DFT results

Ba₂SbTaS₆ (R-3) by HSE06@PBE -> calculated smallest direct gap 1.322 eV
Ba₂ZrPbO₆ (P4/mmm), +1% (110) biaxial strain by HSE06@PBE -> calculated smallest direct gap 2.972 eV